DFT results

formula  space group  case  method  remark  hole mass (harmonic mean over directions) [m_e]
orthorhombic Ba5SrTi4O14  Amm2  at p = 4.5 GPa  r2SCAN meta-GGA  doubtful  1.392
tetragonal Hf2RuPdBi2  I-42d  -  r2SCAN meta-GGA  -  0.247
H3CdSI3  P1  -  r²SCAN+D3(BJ)  doubtful  0.820
rhombohedral magnesium germanium nitride  R-3m  -  r2SCAN meta-GGA  -  0.990